Simulation summary

Calculations on the Co_B defect in cubic boron nitride (charge -1, spin 3/2, about Td symmetry, nucleus: B with 4 N at 1.56 to 1.57 Å, 3.61 Å from the atom with the most spin, mean of 6 alike) with DD-PBE0 on HSE06 geometries yield an isotropic ¹¹B hyperfine coupling constant of -0.09 MHz, an axial part b of the boron-11 hyperfine tensor (where A∥ = a + 2b) of 0.52 MHz, a CQ(¹¹B) of -0.17 MHz and a site spin magnetisation (Voronoi-cell integration) of 0.000 electrons.